Calculated properties

Q: What does mBEEF give for CaF$_{6}$NaY in P3, No. 143?
A: The formation enthalpy is -4.07 eV atom⁻¹.

Q: What does WC give for chalcopyrite AgInS$_{2}$?
A: The formation enthalpy is -0.48 eV atom⁻¹.

Q: What does DFT (LDA) give for BrCa$_{2}$Cl$_{2}$O$_{2}$ in C2/m, No. 12?
A: The electronic density of states near the Fermi level (within about 0.4 eV) is 0.320 states/eV per atom and the highest Γ-point phonon frequency of the simulation cell is 1056 cm⁻¹.

Task: estimate the hybrid DFT (HSE06) result for B$_{2}$FePt$_{3}$ in Fmm2, No. 42.
Answer: calculated bandgap energy 0.00 eV